Calculated properties

amorphous Si3N4 bearing 4.3 NH2 and 4.3 NH nm⁻² compared with amorphous SiO2 bearing 4.1 OH nm⁻², initial uptake of (benzene)(1,3-cyclohexadiene)ruthenium with no inhibitor, precursor at 10 Pa
functional: transition-state theory on optB88-vdW//r²SCAN+rVV10 (no better than guessing on published processes)
remark: r2SCAN+rVV10 missed its lab check on sticking probabilities; first steps on ideal surfaces, not a film's selectivity; one patch of a glass that a learned potential made; the limits are for a further step that takes 1 s or no time; the slab has a lower form; this approach missed its lab check on selectivity; uptake on Si3N4 may be too low; uptake on SiO2 may be too low
log₁₀ of uptake rate on Si3N4 over SiO2 (lower limit, 150 °C): -17.1
log₁₀ of uptake rate on Si3N4 over SiO2 (lower limit, 250 °C): -16.9
log₁₀ of uptake rate on Si3N4 over SiO2 (lower limit, 350 °C): -15.6
upper limit of log10 of the uptake rate on Si3N4 over that on SiO2 at 150 °C: -10.7
upper limit of log10 of the uptake rate on Si3N4 over that on SiO2 at 250 °C: -5.9
upper limit of log10 of the uptake rate on Si3N4 over that on SiO2 at 350 °C: -2.6